Formula, Space group, Theory, V/N [A^3/atom]
Na4 Pd3, "P6/mmm, #191", r²SCAN, 19.8